Task: estimate the PBE0-D3(BJ) result for gaseous BH3(PMe3).
Answer: B-H distance (centre to ligand) 1.213 Å, B-P distance (centre to ligand) 1.893 Å, intrinsic atomic orbital charge on the central B -0.74 e and Bader charge on the central B 1.65 e

Task: estimate the PBE0-D3(BJ) result for gaseous [BH2(OEt)]2.
Answer: B-H distance (centre to ligand) 1.205 Å, B-O distance (centre to ligand) 1.539 Å, intrinsic atomic orbital charge on the central B 0.07 e, Bader charge on the central B 2.06 e and distance between the two central atoms 2.177 Å